Task: estimate the r2SCAN result for the cesium mercury chloride CsHgCl3 in Pm-3m (on the lattice of CsPbCl3) (remark: doubtful: a control may not isolate what it is meant to, or may not be quite as described).
Answer: elastic constant C44 8.44 GPa

Q: What does BEEF-vdW give for the indium titanium tin oxide In3TiSn2O6 in C2/m (C2/m order with 56% unlike pairs) (remark: doubtful: it includes the strain energy of another functional's geometry)?
A: The formation energy is -1.37 eV per atom.

Task: estimate the PET-OMat-S (machine-learned potential) result for the yttrium niobium vanadium germanide Y2Nb3VGe4 in C222.
Answer: formation energy -0.58 eV per atom

Task: estimate the mBJ result for the calcium palladium sulfide Ca4PdS6 in R-3c (remark: doubtful).
Answer: hole mass (harmonic mean over directions) 0.768 m_e

Task: estimate the PBEsol result for In6Se3S2 in R-3m.
Answer: density of states within about 0.4 eV of the Fermi level 0.275 states/eV per atom

Task: estimate the MACE-MPA-0 (machine-learned potential) result for intermetallic BaCa2Sn in Cmcm (remark: doubtful: it relaxed to a cell whose proportions differ from the given one's by over 8%).
Answer: formation energy -0.47 eV per atom

Q: What does LAK give for MgYCu2 in P63/mmc?
A: The calculated band gap is 0.00 eV.

Task: estimate the PET-OMat-S (machine-learned potential) result for the palladium lead phosphide Pd7PbP2 in I4/mmm.
Answer: bulk modulus 135 GPa